r2SCAN+rVV10 predicts that cubic ScRu$_2$Sb (Fm$\bar{3}$m) has a density of 9.68 g/cm³, an energy above competing phases of -109 meV/atom, a cohesive energy of 5.77 eV/atom and a states at Fermi level of 0.04 per eV per atom.

r2SCAN+rVV10 predicts that rhombohedral SrHf(BO$_3$)$_2$ (R$\bar{3}$) has a density of 5.31 g/cm³, an energy above competing phases of 2 meV/atom and a cohesive energy of 7.07 eV/atom.

In experiments on Co2Ge3S3 (R3), the density is 5.54 g/cm³ (directly measured density). r²SCAN predicts that skutterudite Co$_2$Ge$_3$S$_3$ has a density of 5.60 g/cm³, an energy above competing phases of -72 meV/atom and a cohesive energy of 4.16 eV/atom.

r2SCAN+rVV10 gives cubic CuTeSe (P2$_1$3) a density of 7.01 g/cm³, an energy above competing phases of 47 meV/atom, a cohesive energy of 3.19 eV/atom and a states at Fermi level of 0.66 per eV per atom.